Computed values

diffusion of the Al vacancy along the coincidence interface of CoAl(110) with Si-terminated 3C-SiC(111), matched at 8:11 surface cells, rotated by 12.4°, SiC strained by 3.1% and -3.3%; GGA-PBEsol (remark: the same calculation in r2SCAN missed its lab check; an idealized interface; not relaxed in its magnetic state; the interface was relaxed in a higher electronic state); energy change on moving the defect from bulk CoAl to the boundary (negative if energetically favourable) -0.98 eV